formula, symmetry, functional, remark, ratio of bulk modulus to shear modulus, compressional wave velocity [km s⁻¹], transverse sound velocity [km s⁻¹], average elastic wave velocity vm [km s⁻¹], Debye temp. [K], theoretical minimum κL [W/(m K)]
La4PSe2S, P2/m, r2SCAN+rVV10, "metallic, and in good metals electrons carry most of the heat", 1.84, 4.78, 2.68, 2.98, 295, 0.62